gas-phase insertion Ru(CH3)Cp(CO)2 + SiF2 → Ru(SiF2CH3)Cp(CO)2
functional: ωB97X-D3(BJ)
Hirshfeld atomic charge q(Ru) in the product: 0.25 e
Hirshfeld atomic charge q(Si) in the product: 0.32 e

the gas-phase oxidative addition Ru(CO)4 + HF → RuHF(CO)4
functional: ωB97X-D3(BJ)
Hirshfeld atomic charge q(Ru) in the product: 0.28 e

gas-phase reaction Ru(chd)(CO)2 + Si(OH)2(OSiH3)2 → RuH(OSi(OH)(OSiH3)2)(chd)(CO)2, second reactant: a molecular model of a geminal silanol; surface modeled: silica; chd: 1,3-cyclohexadiene
functional: ωB97X-D3(BJ)
remark: the new group bends back onto the metal, which a surface may not allow
Hirshfeld atomic charge q(Ru) in the product: 0.33 e

gas-phase oxidative addition Ru(cod)(CO)2 + SiH2Cl2 -> RuH(SiHCl2)(cod)(CO)2 (cod = 1,5-cyclooctadiene), cod: 1,5-cyclooctadiene
functional: ωB97X-D3(BJ)
Hirshfeld atomic charge q(Ru) in the product: 0.22 e